Computed values

formula	symmetry	case	method	remark	stiffness of the softest long-wavelength acoustic wave (at 10% tensile strain) [GPa]	stiffness of the softest long-wavelength acoustic wave (at 15% tensile strain) [GPa]
hexagonal elemental ruthenium	P6_3/mmc	relaxed [0001] tensile loading at a fixed hydrostatic pressure of 8 GPa, with the pressurized crystal as the stress and strain reference	DFT (r2SCAN)	past the first instability in r2SCAN	104.4	37.1